Calculated properties

SiGe in R-3m, +2% biaxial strain in the (11-20) plane
functional: r²SCAN
strain energy per atom: 10.20 meV/atom
avg. in-plane stress (+ = tension): 3.706 GPa

tetragonal BeAg2TiS4 in I-42m, no. 121, under uniaxial strain of -3% in the [100] direction, other dimensions fixed
functional: r²SCAN
strain energy per atom: 5.191 meV/atom
tension-positive uniaxial stress: -2.763 GPa

lithium niobate-type MgTiO3, [11-20] axis strained uniaxially by -1%
functional: r²SCAN
strain energy per atom: 0.822 meV/atom
tension-positive uniaxial stress: -2.569 GPa

monoclinic Ag2HgCl2Br2 in C2, no. 5, [001], [010] shear strain component = +2.25%
functional: GGA-PBEsol
strain energy per atom: 0.224 meV/atom
shearing stress: 0.110 GPa